Simulation summary

We ran LDA on a Sn-on-Sb substitution (SnSb) (site 4 of 4) in a sheet of S1 Sb4 Se1 Te4 (sublattice concentration 1/8) (remark: doubtful) and found that its workfunction is 5.57 eV.
When the (010) surface of NiCuAl (Imm2) (8.3 Å film) is calculated with r²SCAN, the workfunction is 4.32 eV.
We ran r²SCAN on the (110) facet of lanthanum nickel silicide (LaNiSi) (#109) (4.4 Å thick film) and found that its workfunction is 2.92 eV.
When the (100) surface of Ti2Pt2AlAs (Pmn21) (3.9 Å film) is calculated with PBEsol, the workfunction is 4.29 eV.
When a two-dimensional (2D) nanosheet of As1 Br1 Ta1 (#160) (1 ML) is calculated with PBEsol (remark: doubtful), the workfunction is 3.76 eV.
We ran vdW-DF-C09 on a (0001)-cut slab of Co (approx. thickness 14 Å, Ni instead of the outermost Co) and found that its workfunction is 4.80 eV.
When a (111)-cut slab of Au (approx. thickness 12 Å, Ag instead of the outermost Au) is calculated with PBEsol (remark: doubtful), the workfunction is 4.69 eV.
We ran r²SCAN on a Te-on-I substitution (TeI) in a sheet of I1 P1 Zr1 (25% Te-doped) (remark: doubtful) and found that its workfunction is 6.63 eV.
When the (001) facet of C54 TiGe2 (#70) (11.0 Å thick film) is calculated with LDA, the workfunction is 4.36 eV.
We ran LDA on the (100) facet of palladium bismuth antimonide (PdBiSb) (#2) (8.0 Å thick film) and found that its workfunction is 4.66 eV.
We ran PBEsol on the (100) facet of MnP-type PtSi (13.9 Å thick film) and found that its workfunction is 5.09 eV. Measurements on PtSi (Pnma) find a work function of 4.97 eV.
We ran PBEsol on a (110)-cut slab of Ca (approx. thickness 14 Å, Sr instead of the outermost Ca) and found that its workfunction is 2.62 eV.
We ran PBEsol on the (100) facet of C1 Mo2 N1 Ta2 (#119) (4.3 Å thick film) and found that its workfunction is 4.14 eV.
When the (11-20) facet of intermetallic IrCuAl4 (#166) (6.2 Å thick film) is calculated with PBE, the workfunction is 4.46 eV.
When a (001) film of Au2Al (about 9 Å thick, with Hg for the outermost Au) is calculated with PBE, the workfunction is 4.53 eV.
When the (100) facet of niobium arsenide (NbAs) (#109) (6.9 Å thick film) is calculated with LDA, the workfunction is 4.83 eV.